KYS2 (R-3m, #166), (11-20) biaxial strain, ε_∥ = +2%, ε_⊥ = 0 by WC (remark: without LO-TO splitting) → ω_max(Γ) 264 cm^-1
Na2YAgBr6 (R3) by MACE-MPA-0 (machine-learned potential) → E_form -1.6 eV atom⁻¹
Ti3PtS4Se2Te2 (P1, #1) by r2SCAN+D3(BJ) → lowest Γ-point phonon frequency excluding acoustic modes (imaginary reported as negative) 55.57 cm^-1
Ta2NbGe2 (P4/mbm, #127) by PBEsol → N(E) within ~0.2 eV of E_F 0.561 states/eV per atom, Voigt–Reuss–Hill shear modulus 94.72 GPa, polycrystalline Young's modulus (Hill) 245.5 GPa, second-order elastic constant C11 296.2 GPa, second-order elastic constant C12 154.8 GPa, second-order elastic constant C13 155.9 GPa
Lu2SnN (R-3m, #166) by BEEF-vdW → cell volume per atom 20 Å³ per atom
cubic CaSiO3 perovskite (Pm-3m, #221), +4.5% biaxial strain parallel to (110) by PBEsol (remark: doubtful: two programs disagree under PBEsol) → static dielectric constant ε_0 52; vs lab value: unstrained CaSiO3 (wollastonite, P-1): static permittivity 6.6
Ba2CaPbS4 (P2/m) by r2SCAN → crystal density 4.673 g/cm^3, mean nearest-neighbour distance 3.010 Å, a 7.487 Å, unit-cell parameter b 4.338 Å, lattice parameter c 7.542 Å, lattice parameter β (conventional cell) 109.4 degrees
NbNiSi (I4/mmm, #139), lattice fixed to that of ZrNiSi by r2SCAN → N(E) within ~0.2 eV of E_F 0.760 states/eV per atom, isotropically averaged Drude plasma energy 3.304 eV, basal-plane Drude plasma energy ħω_p 3.007 eV, Drude ħω_p (c-axis component) 3.830 eV, orientationally averaged ρλ figure of merit 13.97 10⁻¹⁶ Ω m², product of resistivity and electron mean free path in the ab plane 16.12 10⁻¹⁶ Ω m²
ZrTiAl6 (P-6m2) by MS1 → calculated bandgap 0.0 eV
HfZr3CN3 (P3m1) by optB88-vdW → calculated bandgap 0.0 eV
GeZr3C3Sn (Amm2) by HSE06 → lowest Γ-point phonon frequency excluding acoustic modes (imaginary reported as negative) 44.62 cm^-1
W4GaGeC2 (P-6m2, #187), lattice fixed to that of V4GaGeC2 by r2SCAN → ρ_ph(300 K) in the ab plane 24.44 uOhm cm, ρ_ph(300 K) along c 79.34 uOhm cm, electron-phonon coupling strength λ 1.102, electron mean free path at 300 K 3.103 nm
kesterite CdAg2SnS4 by WC → reciprocal of the direction-averaged inverse hole effective mass 0.254 m0
NbW2MoC4 (Cmm2) by HSE12s+SOC → N(E) within ~0.2 eV of E_F 0.308 states/eV per atom
Hf2CN4 (P-3m1, #164) by HSE06 → calculated bandgap 3.5 eV
Sc2MgZn (P4/mmm, #123), lattice fixed to that of Sc2AgZn by HSEsol → N(E) within ~0.2 eV of E_F 0.733 states/eV per atom, ⟨v_F⟩ 3.457 10⁵ m/s
TiTaCSi (Pmm2, #25) by LDA → calculated bandgap 0.0 eV
CoBi (P63/mmc, #194) by LDA → cell volume per atom 17 Å³ per atom
BaSiF6 (R-3m) by PBEsol → mean phonon thermal conductivity κ_ph at a temperature of 300 K 3.045 W m-1 K-1, phonon thermal conductivity perpendicular to the c-axis at 300 K 2.460 W m-1 K-1, κ_L along the c axis at 300 K 4.215 W m-1 K-1, average κ_L at 300 K (isotopically pure) 3.060 W m-1 K-1
Ti3AgN (P63/mmc, #194) by MS2 → cell volume per atom 14 Å³ per atom
Ga2AlP2N (Imm2, #44) by PBEsol → crystal density 4.058 g/cm^3, mean nearest-neighbour distance 2.095 Å, a 3.586 Å, unit-cell parameter b 10.94 Å, lattice parameter c 5.057 Å, mean distance between the nitrogen site and the 4 closest atoms 1.993 Å
LaNiP (I41md), on the lattice of LaNiAs by HSE06 (remark: without LO-TO splitting) → ω_max(Γ) 273 cm^-1
MgZn4O5 (I-4, #82) by PBEsol → lowest Γ-point phonon frequency excluding acoustic modes (imaginary reported as negative) 130.4 cm^-1
AuBiOS (Cmme, #67) by HSE06 (remark: doubtful) → calculated bandgap 0.2 eV